First-principles data

diamond-cubic germanium, S_i diffusion, neutral by RPA+ on r2SCAN's orbitals -> migration barrier in all three dimensions 1.44 eV
θ-alumina, N–vacancy pair moving on the O sublattice, -1 charge state by RPA+ on HSE06's orbitals (remark: At the highest saddle the closed shell isn't the lowest electronic state; The program warned of gap_may_close; this method missed its lab check) -> E_mig for diffusion along [0 1 0] 4.85 eV
GaSb, Al migration by the interstitial mechanism, zinc-blende, charge +1 by RPA+ on HSE06's orbitals (remark: The program warned of gap_may_close) -> migration barrier in all three dimensions 1.71 eV
CsF, Cs migration by the vacancy mechanism, rock-salt, charge -1 by RPA+ on r2SCAN's orbitals -> E_m (shortest jump, 4.25 Å) 0.72 eV
wurtzite beryllium oxide, F_i diffusion, +1 charge state by CCSD(T) embedded in RPA+ (remark: At the highest saddle the closed shell isn't the lowest electronic state; A doubles amplitude reaches 0.20, so one determinant may be a poor start; this method missed its lab check) -> migration barrier in all three dimensions 2.68 eV
ZnSe, Al migration by the interstitial mechanism, zinc-blende, charge +1 by RPA+ on r2SCAN's orbitals (remark: this method missed its lab check) -> migration barrier in all three dimensions 0.82 eV
zinc-blende boron nitride, Au_i diffusion, +1 charge state by RPA+ on r2SCAN's orbitals (remark: r2SCAN's own value at that k-point differs by 0.58 eV from that with the cell's usual sampling, so the defect's levels disperse or its state differs; this method missed its lab check) -> migration barrier in all three dimensions 3.54 eV
SiO2 (P3221), B migration by the interstitial mechanism, α-quartz, charge +3 by r²SCAN -> migration barrier height along [0 0 1] 0.69 eV, migration barrier ΔE_m in all three dimensions (upper limit) 1.84 eV
SnO2 (P42/mnm), P migration by the interstitial mechanism, rutile, charge +5 by r²SCAN (remark: r2SCAN's barrier changed by +0.60 eV from the smaller supercell to the larger, so it may not be converged in the cell's size) -> migration barrier height along [0 0 1] 1.42 eV, migration barrier ΔE_m in all three dimensions (upper limit) 3.30 eV
AgH3C5O3S (P-1), vacancy-mediated Ag self-diffusion, ion charge: 1, path: the easiest by r2SCAN on a learned potential's paths -> migration barrier E_m 0.59 eV
bixbyite yttrium oxide, H_i diffusion, -1 charge state by r²SCAN (remark: The lowest form's or the saddle's largest moves, in the smaller cell and then in HSE06, add up to over 0.8 Å, so HSE06's value is less sure) -> energy barrier for three-dimensional migration 1.62 eV
bixbyite indium oxide, Ni_i diffusion, +2 charge state, unpaired electrons: 2 by CCSD(T) embedded in RPA+ (remark: this method missed its lab check) -> migration barrier in all three dimensions 1.27 eV
Ir3Ba2O9 (I23), vacancy-mediated O self-diffusion, path: the easiest by r2SCAN on a learned potential's paths -> migration barrier E_m 1.10 eV
ordered Mg0.5Cd0.5Te (Pmc21), Te_i diffusion, path: the easiest by r2SCAN+rVV10 on a learned potential's paths -> migration barrier E_m 0.27 eV
CrLaOS2 (Pnma), vacancy-mediated La self-diffusion, ion charge: 3, path: the easiest by r2SCAN on a learned potential's paths -> migration barrier E_m 1.29 eV
ordered zinc-blende In0.5Ga0.5As, P–vacancy pair moving on the As sublattice, +1 charge state by HSE06 -> migration energy in the (0 0 1) plane 2.58 eV, highest transition state energy for dopant hopping 2.58 eV
chalcopyrite cadmium tin phosphide, Cd_i diffusion, ion charge: 2, path: the easiest by r2SCAN+rVV10 on a learned potential's paths -> migration barrier E_m 0.36 eV
tetragonal strontium titanate, Ca_i diffusion, +2 charge state by r²SCAN -> energy barrier for three-dimensional migration 1.40 eV
polar orthorhombic hafnium oxide, P_i diffusion, -1 charge state by RPA+ on r2SCAN's orbitals (remark: this method missed its lab check) -> E_mig for diffusion along [1 0 0] 0.70 eV
zinc-blende cadmium telluride, Li–vacancy pair moving on the Cd sublattice, -3 charge state by r²SCAN (remark: The guest and the vacancy have formal charges of one sign, so they may repel, and be kept together only by the definition) -> energy barrier for three-dimensional migration 0.91 eV, highest transition state energy for dopant hopping 0.53 eV
AlNiLa3S7 (P63), vacancy-mediated Ni self-diffusion, ion charge: 2, path: the easiest by HSE06 on a learned potential's paths -> migration barrier E_m 0.88 eV
YOF (R-3m), Mn migration by the interstitial mechanism, rhombohedral, charge +2, unpaired electrons: 5 by r²SCAN (remark: In r2SCAN the search met a form with two or more host atoms on other elements' sites, 2.6 eV under the path's top) -> migration energy in the (0 0 1) plane 3.10 eV, migration barrier ΔE_m in all three dimensions (upper limit) 3.28 eV
wurtzite gallium nitride, Sb_i diffusion, -1 charge state by HSE06 (remark: In r2SCAN a form with the displaced host atom further from the guest, or the host further rearranged, lies up to 0.3 eV below the lowest compact form) -> migration energy in the (0 0 1) plane 2.31 eV
wurtzite aluminum nitride, Mo_i diffusion, +2 charge state, unpaired electrons: 2 by RPA+ on r2SCAN's orbitals (remark: this method missed its lab check) -> diffusion barrier in the (0 0 1) plane 2.36 eV
scheelite-type YVO4 (I41/a), Y migration by the vacancy mechanism, charge: 3, path: the easiest by r2SCAN on a learned potential's paths -> migration barrier E_m 2.89 eV
C (Fd-3m), Si migration by the interstitial mechanism, diamond-cubic, charge 0, unpaired electrons: 2 by HSE06 (remark: If the spin changes on the way, to 0 unpaired electrons, the barrier in r2SCAN could be as low as 4.75 eV; If the spin changes on the way, to 0 unpaired electrons, the barrier in HSE06 could be as low as 4.83 eV, or lower if opposite spins part) -> energy barrier for three-dimensional migration 6.77 eV
rock-salt magnesium oxide, Ar_i diffusion, neutral by r²SCAN -> energy barrier for three-dimensional migration 0.48 eV
InP, Sb migration by the interstitial mechanism, zinc-blende, charge +3 by RPA+ on r2SCAN's orbitals -> migration barrier in all three dimensions 0.77 eV
orthorhombic yttrium fluoride, vacancy-mediated F self-diffusion, +1 charge state by r²SCAN (remark: not checked against measurements) -> E_m (shortest jump, 2.51 Å) 0.14 eV
Ne (Fm-3m), Ne migration by the interstitial mechanism, path: the easiest by HSE06 on a learned potential's paths -> migration barrier E_m 0.02 eV
NaBr, Br migration by the vacancy mechanism, rock-salt, charge +1 by CCSD(T) embedded in RPA+ -> E_m (shortest jump, 4.21 Å) 0.79 eV
4H-silicon carbide, N_i diffusion, neutral, unpaired electrons: 1 by HSE06 -> migration energy in the (0 0 1) plane 2.57 eV